First-principles data

compound & space group & case & method & remark & result \\
\hline
BaPbZr$_{2}$O$_{6}$ & P4/mmm & - & r2SCAN+rVV10 & doubtful & hole mass (harmonic mean over directions) 1.530 m_e \\
Al$_{3}$B$_{3}$N$_{5}$P & P3m1 & - & PBEsol+D3 & - & hole mass (harmonic mean over directions) 0.492 m_e \\
WMoTeSe$_{3}$ & P1 & under uniaxial strain of +1% in the [001] direction & optB88-vdW & - & hole mass (harmonic mean over directions) 1.029 m_e \\
In$_{3}$Al$_{3}$PAs$_{5}$ & P3m1 & - & PBEsol & - & hole mass (harmonic mean over directions) 0.147 m_e \\
HfZrO$_{4}$ & P-4m2 & - & WC & doubtful & hole mass (harmonic mean over directions) 1.595 m_e \\
Sc$_{2}$AlN$_{3}$ & P-3m1 & under uniaxial strain of -1.2% in the [0001] direction & GLLB-SC & - & hole mass (harmonic mean over directions) 0.414 m_e \\
Mg$_{2}$CdZn$_{2}$Te$_{5}$ & Imm2 & - & r2SCAN & - & hole mass (harmonic mean over directions) 0.381 m_e \\
SnGeSi$_{2}$O$_{8}$ & Pm & - & TPSS & - & hole mass (harmonic mean over directions) 1.383 m_e \\
Ba$_{2}$Ta$_{2}$O$_{7}$ & Fd-3m & - & PBEsol & - & hole mass (harmonic mean over directions) 0.981 m_e \\
Hf$_{3}$ZrS$_{5}$Se$_{3}$ & Pm & under uniaxial strain of +1.5% in the [100] direction & GLLB-SC & - & hole mass (harmonic mean over directions) 0.355 m_e \\
Ga4NPAs2 & I-4 & +1% biaxial strain in the (001) plane & PBEsol & - & hole mass (harmonic mean over directions) 0.109 m_e; energy relative to the unstrained cell 1.569 meV/atom; mean in-plane stress, positive in tension 2.116 GPa \\
HfZrS$_{4}$ & P2/m & under biaxial strain of +1% in the (100) plane & WC & - & hole mass (harmonic mean over directions) 0.636 m_e \\
HgPbSSe & P3m1 & - & PBEsol & - & hole mass (harmonic mean over directions) 0.713 m_e \\
HfS$_{3}$ & P2$_{1}$/m & - & r2SCAN+rVV10 & - & hole mass (harmonic mean over directions) 0.676 m_e \\
HfWO$_{5}$ & I4mm & - & PBE & doubtful & hole mass (harmonic mean over directions) 1.553 m_e \\
In$_{2}$GaAlN$_{4}$ & P3m1 & under biaxial strain of -0.5% in the (0001) plane & PBE & - & hole mass (harmonic mean over directions) 0.298 m_e \\
rock-salt BaSe & Fm-3m & +3.6% axial strain along [111] at fixed cross-section & PBEsol & - & hole mass (harmonic mean over directions) 0.472 m_e; energy relative to the unstrained cell 8.508 meV/atom; uniaxial stress, positive in tension 2.141 GPa \\
Ge$_{2}$SiN$_{4}$ & Cc & [100], [010] shear strain component = +3.6% & PBEsol & doubtful & hole mass (harmonic mean over directions) 1.323 m_e \\
CaZn$_{5}$O$_{6}$ & P3m1 & - & r2SCAN & - & hole mass (harmonic mean over directions) 0.966 m_e \\
Mg$_{2}$GeSiO$_{6}$ & R3 & - & PBE & - & hole mass (harmonic mean over directions) 2.271 m_e; shear modulus (Hill average) 103.1 GPa; Young's modulus (Hill average) 258.5 GPa; elastic constant C11 372.5 GPa; elastic constant C12 134.3 GPa \\
Sc$_{2}$BiSbSe$_{4}$Te$_{2}$ & - & freestanding sheet, in-plane ε$_{xx}$ = ε$_{yy}$ = -1% & r2SCAN & - & hole mass (harmonic mean over directions) 0.415 m_e \\
monoclinic HfO$_{2}$ & P2$_{1}$/c & -4.5% equibiaxial strain in (010), other strain components zero & WC & - & hole mass (harmonic mean over directions) 1.082 m_e \\
InScO3 & R32 & - & vdW-DF-cx & doubtful & hole mass (harmonic mean over directions) 1.436 m_e \\
GeZnO$_{2}$ & P3m1 & lattice parameters set to CdZnO$_{2}$ values & r2SCAN & doubtful: this method may have relaxed the cell to another structure than the given one & hole mass (harmonic mean over directions) 1.490 m_e \\